compound	symmetry	case	theory	surface energy [J/m²]
MnFe6Co	R-3m	(01-12) surface	r²SCAN	2.6
CuSe	P63mc	(10-11) facet	r²SCAN	0.4
Mg2PdO4	Imma	(001) facet	r2SCAN+rVV10	1.4
Hf3Pt3GaSn2	Imm2	(132) facet	r²SCAN	1.8
AgAu2TaTe4	P-42m	(001) surface	r2SCAN+rVV10	0.4
MgCu3	R3m	(01-18) facet	r²SCAN	1.4
base-centered orthorhombic (BCO) TiNi	-	(010) facet, without spin polarization	r²SCAN	1.9
Fe8Ga	C2/m	(51-1) surface	r²SCAN	2.4